First-principles data

unsupported 5-cation-layer HfO2 (101) slab cleaved from the tetragonal P42/nmc phase, Miller indices referred to a 3.6 × 3.6 × 5.2 Å cell, under -1.5% biaxial strain, clean surfaces / r2SCAN+rVV10 (remark: not checked against measurements) / in-plane normal stress of the equally strained bulk along the 7.02 Å lattice vector (positive in tension): -3.64 GPa / bulk stress σyy at the same strain (y in-plane and perpendicular to the 7.02 Å cell edge, tension positive): -1.50 GPa / σ12 magnitude for bulk material strained to match the film (axis 1 along the 7.02 Å cell edge, axis 2 in-plane): 0.00 GPa / σ_surf along the 7.02 Å cell vector (tension-positive convention): 5.30 N/m / in-plane surface stress normal to the 7.02 Å lattice vector (positive = tensile): 4.39 N/m / unsigned shear surface stress along the cell's 7.02 Å side: 0.02 N/m